Computed values

At the DD-RSH-CAM level, P vacancy in Ba3(BO3)P (P63/mmc) (remark: further charges may be stable) shows a (3+/2+) thermodynamic transition level above the valence band edge of 0.02 eV, a (3+/2+) thermodynamic transition level below the conduction band edge of 2.86 eV, a (2+/1+) thermodynamic transition level above the valence band edge of 1.17 eV and a (2+/1+) thermodynamic transition level below the conduction band edge of 1.71 eV. According to r2SCAN with HSE06 band edges, a hydrogen interstitial in cubic Mg₆TiO₈ (#225) has a no. of unpaired e⁻ (charge +1) of 0.00 and a no. of unpaired e⁻ (charge 0) of 1. At the r²SCAN level, tetragonal Be₂TeSe (#122) shows an E_hull of 28 meV per atom, a cohesive energy of the solid of 3.77 eV per atom, a ρ of 4.71 g cm⁻³ and a ΔHf (incl. SOC) of -0.667 eV per atom. According to r2SCAN+rVV10 with HSE06 band edges, a native sulfur interstitial in tetragonal Sr₄Se₃S (#123) has a (1+/0) thermodynamic transition level above the valence band edge of 0.18 eV, a (1+/0) thermodynamic transition level below the conduction band edge of 2.92 eV, a (0/2-) thermodynamic transition level above the valence band edge of 2.84 eV and a (0/2-) thermodynamic transition level below the conduction band edge of 0.27 eV.